Calculated properties

SiH3CH3 adsorbed on the Si/Ti termination of Ti5Si3(0001) by detailed balance with unit sticking on r2SCAN+rVV10//rev-vdW-DF2 (remark: the same calculation in rev-vdW-DF2 missed its lab check on binding energies; run without spin, with rev-vdW-DF2's change with spin added; the program warned about an electronic state) -> log10(kd/s⁻¹) for desorption at 200 °C -10.9, log10(kd/s⁻¹) for desorption at 300 °C -6.0, log10(kd/s⁻¹) for desorption at 400 °C -2.6
Al(CH3)3 on Mo(110) by detailed balance with unit sticking on optB88-vdW//rev-vdW-DF2 (remark: the same calculation in rev-vdW-DF2 missed its lab check on binding energies; some starts fell apart, so it may be short-lived) -> log10(kd/s⁻¹) for desorption at 200 °C 0.4, log10(kd/s⁻¹) for desorption at 300 °C 3.7, log10(kd/s⁻¹) for desorption at 400 °C 6.0
bromine adatom on the (100) face of TiN with both nitrogen and titanium in the terminating layer by detailed balance with unit sticking on RPBE//rev-vdW-DF2 (remark: the same calculation in rev-vdW-DF2 missed its lab check on binding energies) -> log10(kd/s⁻¹) for desorption at 200 °C -18.8, log10(kd/s⁻¹) for desorption at 300 °C -13.1, log10(kd/s⁻¹) for desorption at 400 °C -9.1
C2H2/PtSi(011), Si-terminated, axes b < a < c by detailed balance with unit sticking on rev-vdW-DF2 (remark: this method missed its lab check on binding energies) -> log10(kd/s⁻¹) for desorption at 200 °C -6.7, log10(kd/s⁻¹) for desorption at 300 °C -2.6, log10(kd/s⁻¹) for desorption at 400 °C 0.3
Co(CO)4 on Si-terminated CoSi2(111) by detailed balance with unit sticking on r2SCAN+rVV10//rev-vdW-DF2 (remark: the same calculation in rev-vdW-DF2 missed its lab check on binding energies) -> log10(kd/s⁻¹) for desorption at 200 °C -2.1, log10(kd/s⁻¹) for desorption at 300 °C 1.6, log10(kd/s⁻¹) for desorption at 400 °C 4.2
CH3CH2I on Ru(0001) by detailed balance with unit sticking on r2SCAN+rVV10//rev-vdW-DF2 (remark: the same calculation in rev-vdW-DF2 missed its lab check on binding energies) -> log10(kd/s⁻¹) for desorption at 200 °C -0.8, log10(kd/s⁻¹) for desorption at 300 °C 2.1, log10(kd/s⁻¹) for desorption at 400 °C 4.1
CH2CHCHCO on Rh(211) by detailed balance with unit sticking on optB88-vdW//rev-vdW-DF2 (remark: the same calculation in rev-vdW-DF2 missed its lab check on binding energies) -> log10(kd/s⁻¹) for desorption at 200 °C -12.9, log10(kd/s⁻¹) for desorption at 300 °C -7.3, log10(kd/s⁻¹) for desorption at 400 °C -3.4
CH3I adsorbed on the Ni/Si termination of NiSi(111) by detailed balance with unit sticking on r2SCAN+rVV10//rev-vdW-DF2 (remark: the same calculation in rev-vdW-DF2 missed its lab check on binding energies) -> log10(kd/s⁻¹) for desorption at 200 °C 8.1, log10(kd/s⁻¹) for desorption at 300 °C 9.2, log10(kd/s⁻¹) for desorption at 400 °C 10.0
CH4 adsorbed on Al/Ni-terminated NiAl(110) by detailed balance with unit sticking on rev-vdW-DF2 (remark: this method missed its lab check on binding energies) -> log10(kd/s⁻¹) for desorption at 200 °C 11.7, log10(kd/s⁻¹) for desorption at 300 °C 11.7, log10(kd/s⁻¹) for desorption at 400 °C 11.7
ScCp3 adsorbed on Sc/Si-terminated ScSi(010) (axes c < a < b) by detailed balance with unit sticking on rev-vdW-DF2 (remark: this method missed its lab check on binding energies) -> log10(kd/s⁻¹) for desorption at 200 °C 0.9, log10(kd/s⁻¹) for desorption at 300 °C 3.7, log10(kd/s⁻¹) for desorption at 400 °C 5.7
Al(N(CH3)2)(C2H5)2 adsorbed on Al-terminated Al3Ta(110) by detailed balance with unit sticking on rev-vdW-DF2 (remark: this method missed its lab check on binding energies; some starts fell apart, so it may be short-lived) -> log10(kd/s⁻¹) for desorption at 200 °C -1.8, log10(kd/s⁻¹) for desorption at 300 °C 2.0, log10(kd/s⁻¹) for desorption at 400 °C 4.6
RhCl3 adsorbed on the Al/Rh termination of RhAl(110) by detailed balance with unit sticking on r2SCAN+rVV10//rev-vdW-DF2 (remark: the same calculation in rev-vdW-DF2 missed its lab check on binding energies; some starts fell apart, so it may be short-lived) -> log10(kd/s⁻¹) for desorption at 200 °C -34.2, log10(kd/s⁻¹) for desorption at 300 °C -25.2, log10(kd/s⁻¹) for desorption at 400 °C -18.9
Al(CH3CH(CH2)CH3)Br2 surface species on γ-TiAl(110) cut so that Al forms the outermost layer by detailed balance with unit sticking on RPBE//rev-vdW-DF2 (remark: the same calculation in rev-vdW-DF2 missed its lab check on binding energies) -> log10(kd/s⁻¹) for desorption at 200 °C 10.0, log10(kd/s⁻¹) for desorption at 300 °C 11.3, log10(kd/s⁻¹) for desorption at 400 °C 12.3
Si(CH3)3(N(C(CH3)(NCH(CH3)2))(CH(CH3)2)) adsorbed on Cu(111) by detailed balance with unit sticking on optB88-vdW//rev-vdW-DF2 (remark: the same calculation in rev-vdW-DF2 missed its lab check on binding energies) -> log10(kd/s⁻¹) for desorption at 200 °C 6.4, log10(kd/s⁻¹) for desorption at 300 °C 8.4, log10(kd/s⁻¹) for desorption at 400 °C 9.7
C2H2 on Si-terminated TaSi2(10-12) by detailed balance with unit sticking on optB88-vdW//rev-vdW-DF2 (remark: the same calculation in rev-vdW-DF2 missed its lab check on binding energies) -> log10(kd/s⁻¹) for desorption at 200 °C -9.4, log10(kd/s⁻¹) for desorption at 300 °C -4.8, log10(kd/s⁻¹) for desorption at 400 °C -1.5
CHCCHCO on Co(0001) by detailed balance with unit sticking on RPBE//rev-vdW-DF2 (remark: the same calculation in rev-vdW-DF2 missed its lab check on binding energies) -> log10(kd/s⁻¹) for desorption at 200 °C -4.2, log10(kd/s⁻¹) for desorption at 300 °C 0.0, log10(kd/s⁻¹) for desorption at 400 °C 2.9
CH3NH2/IrSi(011), Si-terminated, axes b < a < c by detailed balance with unit sticking on rev-vdW-DF2 (remark: this method missed its lab check on binding energies) -> log10(kd/s⁻¹) for desorption at 200 °C 1.1, log10(kd/s⁻¹) for desorption at 300 °C 3.7, log10(kd/s⁻¹) for desorption at 400 °C 5.6
Al(N(CH3)2)2I* on Al3Sc(111) with mixed Al/Sc termination by detailed balance with unit sticking on optB88-vdW//rev-vdW-DF2 (remark: the same calculation in rev-vdW-DF2 missed its lab check on binding energies; some starts fell apart, so it may be short-lived) -> log10(kd/s⁻¹) for desorption at 200 °C -3.9, log10(kd/s⁻¹) for desorption at 300 °C 0.3, log10(kd/s⁻¹) for desorption at 400 °C 3.1
cyclo[C(CH2)CHCHCHCH](ads) on HfSi(210) (Si-terminated, axis convention b < c < a) by detailed balance with unit sticking on r2SCAN+rVV10//rev-vdW-DF2 (remark: the same calculation in rev-vdW-DF2 missed its lab check on binding energies) -> log10(kd/s⁻¹) for desorption at 200 °C -8.7, log10(kd/s⁻¹) for desorption at 300 °C -4.0, log10(kd/s⁻¹) for desorption at 400 °C -0.7
SiH3Cl on Si-terminated Mo3Si(110) by detailed balance with unit sticking on rev-vdW-DF2 (remark: this method missed its lab check on binding energies) -> log10(kd/s⁻¹) for desorption at 200 °C 0.6, log10(kd/s⁻¹) for desorption at 300 °C 3.4, log10(kd/s⁻¹) for desorption at 400 °C 5.3
SiH3CH3* on the Ni-terminated δ-Ni2Si(100) surface (axes b < a < c) by detailed balance with unit sticking on RPBE//rev-vdW-DF2 (remark: the same calculation in rev-vdW-DF2 missed its lab check on binding energies) -> log10(kd/s⁻¹) for desorption at 200 °C 5.6, log10(kd/s⁻¹) for desorption at 300 °C 7.5, log10(kd/s⁻¹) for desorption at 400 °C 8.7
Si-terminated TiSi(210) slab with SiHI3 adsorbed (bulk axes b < c < a) by detailed balance with unit sticking on r2SCAN+rVV10//rev-vdW-DF2 (remark: the same calculation in rev-vdW-DF2 missed its lab check on binding energies; an adsorbate has partly split; some starts fell apart, so it may be short-lived) -> log10(kd/s⁻¹) for desorption at 200 °C -4.6, log10(kd/s⁻¹) for desorption at 300 °C -0.9, log10(kd/s⁻¹) for desorption at 400 °C 1.6
CH4 on (110)-oriented tetragonal MoSi2 with a mixed Mo/Si terminating layer by detailed balance with unit sticking on optB88-vdW//rev-vdW-DF2 (remark: the same calculation in rev-vdW-DF2 missed its lab check on binding energies) -> log10(kd/s⁻¹) for desorption at 200 °C 11.3, log10(kd/s⁻¹) for desorption at 300 °C 11.6, log10(kd/s⁻¹) for desorption at 400 °C 11.8
C2H4 adsorbed on C49 TiSi2(021) with Si termination (a < c < b setting) by detailed balance with unit sticking on rev-vdW-DF2 (remark: this method missed its lab check on binding energies) -> log10(kd/s⁻¹) for desorption at 200 °C 4.8, log10(kd/s⁻¹) for desorption at 300 °C 6.9, log10(kd/s⁻¹) for desorption at 400 °C 8.3